1. Sn2AuAg4In5 (Cm, No. 8): PW91 (remark: doubtful: it includes the strain energy of another functional's geometry) E_mix (ref. Au3Ag4In5 and Sn3Ag4In5, both Cm) 19.20 meV atom⁻¹